DFT results

r²SCAN on HSE06 geometries predicts that Al-site Na (NaAl) in sapphire (Al2O3) (charge -1, spin 1/2, about C1 symmetry, nucleus: O with 4 Al at 1.87 to 2.00 Å, 2.78 Å from the atom with the most spin) (remark: in a test radical the isotropic part was over 25% off the all-electron value) has a ¹⁷O hyperfine coupling (Axx + Ayy + Azz)/3 of -3.64 MHz and a uniaxial hyperfine constant b of the oxygen-17 nucleus (A∥ = a + 2b) of -4.29 MHz.
HSE06 predicts that a Sn–Sn defect pair (SnHf–SnHf) in monoclinic HfO2 (P21/c) (charge -1, spin 1/2, about C1 symmetry, nucleus: O with 3 Hf at 2.14 to 2.19 Å and 1 Sn at 2.30 Å, 2.3 Å from the atom with the most spin) (remark: this charge is never the stable one) has a ¹⁷O hyperfine coupling (Axx + Ayy + Azz)/3 of -110 MHz, a uniaxial hyperfine constant b of the oxygen-17 nucleus (A∥ = a + 2b) of -13.3 MHz, a CQ(¹⁷O) of -0.93 MHz, an EFG asymmetry parameter η of 0.20, a site spin magnetisation (Voronoi-cell integration) of 0.100 electrons and a site-projected net spin of s character (PAW sphere) of 0.012 electrons.
PBEsol on HSE06 geometries predicts that Zr-site Tc (TcZr) in monoclinic ZrO2 (P21/c) (charge +1, spin 1, about C1 symmetry, nucleus: O with 1 Tc at 2.09 Å and 3 Zr at 2.19 to 2.34 Å, 2.09 Å from the atom with the most spin) has a ¹⁷O hyperfine coupling (Axx + Ayy + Azz)/3 of -1.64 MHz, a uniaxial hyperfine constant b of the oxygen-17 nucleus (A∥ = a + 2b) of 3.08 MHz, a CQ(¹⁷O) of -3.47 MHz and a site spin magnetisation (Voronoi-cell integration) of 0.065 electrons.